Calculated properties

free-standing α-Al2O3 in the corundum structure (R-3c, (01-12) slab, thickness = 8 cation layers), indexing cell 4.8 × 4.8 × 13.0 Å, biaxial strain: +2%, adsorbates: none by r2SCAN+rVV10 (remark: not checked against measurements) → ⟨dM–O⟩ for surface μ_3-O 1.85 Å, average net atomic charge (Bader) of surface oxygen with 3 cation neighbors -1.65 e, ⟨dM–O⟩ for surface μ_4-O 1.96 Å, average net atomic charge (Bader) of surface oxygen with 4 cation neighbors -1.68 e
pair of neutral O and Lu atoms in vacuum, lowest state found, E(AB) − E(A) − E(B) by scalar-relativistic Hartree-Fock (remark: not checked against measurements) → interatomic potential energy U(r) at r = 0.5 Å 832.7 eV, interatomic potential energy U(r) at r = 0.6 Å 456.1 eV, interatomic potential energy U(r) at r = 0.7 Å 253.5 eV, interatomic potential energy U(r) at r = 0.8 Å 142.5 eV, interatomic potential energy U(r) at r = 0.9 Å 80.68 eV, interatomic potential energy U(r) at r = 1 Å 46.22 eV
wurtzite Ga0.75Sc0.25N with B on 8.33% of the cation sites, stress-free, one quasi-random Ga32Sc12B4N48 cell, lowest unconstrained path found for polarization reversal in 48 formula units by DFT (LDA) (remark: not checked against measurements) → polarization reversal barrier 67.7 meV per formula unit
amorphous phase of AlN, one He atom, at the diffusion-path bottleneck for a single cell, surrounding ring of 4 Al and 4 N, nearest atom of the undisturbed glass 1.69 Å from the centre, closest gas–glass pair He–Al at 1.82 Å by PBE0-D3(BJ) on r2SCAN+rVV10 geometries (remark: not checked against measurements; a learned potential made the glass) → permeation barrier (highest point on the lowest-barrier path through the glass, relative to the free gas) 2.10 eV, overall diffusion barrier along the optimal minimum-energy path (MEP) through the glass, referenced to the lowest-energy site 1.55 eV
InGaZnO4 (amorphous), In atom (with a share of the trapped electrons; neighbours O at 2.12, 2.18, 2.19 and 2.27 Å; nearest metal Ga at 2.69 Å; 5.23 Å from the defect) at interstitial H (charge -1; as a hydroxyl; nearest metals Ga at 2.4 Å, Zn at 2.7 Å, In at 2.7 Å, Ga at 2.9 Å and Ga at 3.0 Å) by HSE06 ΔSCF on r2SCAN geometries (remark: not checked against measurements; a learned potential made the glass; metals trap two of the electrons, and in HSE06 such forms are almost never as stable as charge +1; includes a lasting rearrangement of the glass; without the cell's charged background, about 0.2 eV higher per unit of positive charge) → In 3d binding energy relative to the average for indium in the defect-free film -0.54 eV
heavily doped Ge (Fd-3m) with As substituting for 0.781% of the host atoms (3.4×10²⁰ cm⁻³), periodic neutral impurities, r2SCAN lattice of the undoped host, spin-orbit coupling neglected, conduction band minimum taken at the L point by HSE06 on r2SCAN geometries (remark: not checked against measurements) → scattering potential of the dopant for conduction electrons (product of cell volume and r.m.s. matrix element, wave vector change 0.96 Å⁻¹, 0.02 eV from the band edge) 160 eV Å³
beta-Ga2O3 (C2/m), interstitial H next to interstitial H, charge 0, atom: Ga with 6 O at 1.93 to 2.05 Å, 2.4 Å from the defect by DFT (r2SCAN) → Ga Bader charge q (ground state) 1.99 e, shift in the QTAIM atomic charge of Ga from its value in the defect-free crystal -0.01 e
LiBaGe2 (Pnma), r2SCAN structure, axes b < a < c by LAK + Boltzmann transport with a constant mean free path (remark: the same calculation in r2SCAN missed its lab check; the mean Hall coefficient's sign depends on the scattering that is assumed; so anisotropic that a polycrystal's value can lie far from the mean) → ordinary RH at 295 K (H ∥ a, low-field limit, negative if electron-like) -3.35 ×10⁻¹⁰ m³/C, ordinary RH at 295 K (H ∥ b, low-field limit, negative if electron-like) -3.26 ×10⁻¹⁰ m³/C, 295 K low-field ordinary Hall coefficient (B along c, electrons negative, holes positive) -0.041 ×10⁻¹⁰ m³/C, ordinary Hall coefficient R0 in the weak-field limit at 295 K, averaged over directions (negative for electron-like carriers) -2.22 ×10⁻¹⁰ m³/C
β-SiC, lithium diffusing interstitially, path: the lowest for long-range travel, charge +1 by DFT (PBEsol) (remark: not checked against measurements) → diffusion barrier 1.93 eV, activation volume for migration (positive when the barrier increases with pressure) 1.6 Å3, dE_m/dε for in-plane biaxial strain, (001) plane (ε > 0 in tension) -29 meV/%, (∂Em/∂ε)_min over orientations, uniaxial stress along [110], tension positive -44 meV/%, largest (most positive) strain coefficient of the migration energy among orientations, under uniaxial tension along [110] 13 meV/%
the gas-phase oxidative addition IrCp(CO) + SiH2Cl2 → Ir(SiH2Cl)CpCl(CO) by PBE0-D3(BJ)//ωB97X-D3(BJ) (remark: the same calculation in ωB97M-V missed its lab check on activation energies; a lower saddle may exist; strong spin-orbit coupling is left out) → ΔH‡(298 K) relative to separated reactants on the triplet surface 11.9 kJ mol⁻¹
Hf0.5Zr0.5O2:Ce (Pca2₁, Ce on 18.8% of cation sites), zero stress, one Hf13Zr13Ce6O64 special quasirandom structure (SQS) by DFT (r2SCAN) (remark: not checked against measurements) → bulk modulus K (VRH) 207 GPa, shear modulus (Voigt–Reuss–Hill average) 95 GPa
a free-standing (110) film of 8 cation layers cut from polar orthorhombic (Pca21) HfO2, polar axis c, with 1 × (3 O replaced by 2 N) on each face per 36 Å² cell by r2SCAN+rVV10 (remark: not checked against measurements; the k-mesh can miss a band edge) → IP (average of both sides) 5.42 eV, EA (average of both surfaces) 1.65 eV, calculated band gap (counting any surface states) 3.77 eV
hydroxylated wurtzite ZnO(0001), with 5.6 bridging OH per nm², after adsorbing 1.8 HCl per nm², removal of one surface atom as ZnCl2(g), 1.08 nm² cell by RPBE//r2SCAN+rVV10 (remark: not checked against measurements; a rebuilt layer, which a real surface needn't reach; an upper bound; the polar slab has an unscreened field) → minimum removal energy over the sites sampled, any ligands coming from the surface 3.14 eV
gaseous chlorine trifluoride (ClF3), F atom (bonded to Cl; F-Cl 1.71 Å; one of 2 alike), gas phase, single molecule by HSE06 ΔSCF on r2SCAN+rVV10 geometries → F 1s ionization potential (IP, relative to vacuum, aligned to one experimental line) 692.23 eV, F 1s core-electron binding energy shift (ΔCEBE) relative to F bound to H in an isolated HF molecule -2.08 eV
MoS2 (P6_3/mmc), 2H phase, stretched in the [2-1-10] direction, transverse and shear stresses relaxed by r2SCAN+rVV10 (remark: the structure may change to another form before the highest stress) → elastic strain energy per atom under a tensile strain of 20% 264.2 meV atom⁻¹, elastic strain energy per atom under a tensile strain of 22.5% 308.6 meV atom⁻¹, elastic strain energy per atom under a tensile strain of 25% 350.9 meV atom⁻¹
amorphous In-Ga mixed oxide with a molar In-to-Ga ratio of 1:5, In atom (neighbours O at 2.13, 2.14, 2.14, 2.14, 2.21 and 2.33 Å; nearest metal Ga at 3.14 Å; 4.87 Å from the defect) at an O vacancy (charge +1; the missing O was bonded to 1 In and 2 Ga; nearest metals Ga at 1.7 Å, In at 1.9 Å, Ga at 2.3 Å, Ga at 3.2 Å and Ga at 3.4 Å) by DFT (r2SCAN) (remark: a learned potential made the glass; this form is never the stable one in HSE06) → integrated s spin density within the atom's PAW sphere 0.002 electrons, np↑ − np↓ within the atomic PAW sphere 0.001 electrons, local d spin magnetization in the PAW sphere 0.001 electrons
aqueous cleavage of the Si-H bond of Si(OSiH3)(SiH3)2-H (a cluster model of silicon's native oxide) by F⁻, associative attack at 1 molar etchant, with 3 more water molecules included explicitly by LC-ωPBE-D3(BJ)/SMD//B3LYP-D4 (remark: this method missed its lab check) → reactant-complex free energy at 25 °C, referenced to the free reactants 24.7 kJ mol⁻¹, ΔG(separated reactants → intermediate adduct) at 25 °C 33.9 kJ mol⁻¹, ΔG_TS2 (Si-H breaking + H transfer, T = 25 °C, relative to the free reactants) 93.5 kJ mol⁻¹, Gibbs free energy of the product complex relative to the separated reactants at 25 °C -31.8 kJ mol⁻¹
a-Hf0.5Zr0.5O2-coated a-SiO2, O atom (bonded to 3 Hf at 2.00 to 2.19 Å; 4.4 Å into the amorphous Hf0.5Zr0.5O2 from the interface) in a stack by r2SCAN ΔSCF on HSE06 geometries (remark: atoms' shifts narrowly missed their lab check; one small model of the interface) → O 1s chemical shift from the average binding energy in the bulk-like region of the amorphous Hf0.5Zr0.5O2 -0.37 eV
amorphous InGaZnO_x (In/Ga/Zn molar ratio 2/2/1), In atom (bonded to 5 O at 2.10 to 2.29 Å), defect-free, melt-quenched sample 8 by LAK on r2SCAN geometries (remark: such values missed their lab check, which had only other elements; a learned potential made the glass) → ¹¹⁵In NQCC (C_Q) -199 MHz
amorphous In-Zn mixed oxide with a molar In-to-Zn ratio of 2:1, Zn atom (bonded to 4 O; 3.79 Å from the defect) at an O vacancy (charge +2; the missing O was bonded to 4 In; nearest metals In at 2.0 Å, In at 2.1 Å, In at 2.3 Å, In at 2.6 Å and In at 3.4 Å) by DFT (r2SCAN) (remark: such values missed their lab check; a learned potential made the glass) → ⁶⁷Zn C_Q 22.9 MHz, ηQ 0.41
gaseous SiMeBr, name: bromo(methyl)silicon by binary-encounter-Bethe (BEB) theory on Hartree-Fock orbitals with an ωB97M-V threshold (remark: not checked against measurements) → total ionization cross section at an incident electron energy of 70 eV 10.5 Å², total ionization cross section at an incident electron energy of 100 eV 9.81 Å², total ionization cross section at an incident electron energy of 200 eV 7.32 Å², total ionization cross section at an incident electron energy of 500 eV 4.09 Å², total ionization cross section at an incident electron energy of 1000 eV 2.43 Å²
(111)-oriented silicon with its outermost atoms capped 1:1 by CH3, surface Si atom (bonded to C and 3 Si; 1.9 Å below the surface's top heavy atom; one of 9 alike) by HSE06 ΔSCF on r2SCAN+rVV10 geometries → Si 2p3/2 ionization potential (IP, relative to vacuum, aligned to one experimental line) 103.40 eV, Si 2p3/2 binding energy shift relative to the substrate peak 0.26 eV
wurtzite GaN with Gd on 8.33% of the cation sites, (0001) film at +1% biaxial strain, one quasi-random Ga44Gd4N48 cell by r2SCAN+rVV10 (remark: not checked against measurements) → thickness coupling coefficient kt² 4.1 %
gas-phase reaction (CH3)2NNH2 → CH3NCH2 + NH3 by rev-vdW-DF2//PBE0-D3(BJ) (remark: the same calculation in ωB97M-V missed its lab check on main-group barriers) → single-step activation enthalpy at 298 K 267.3 kJ mol⁻¹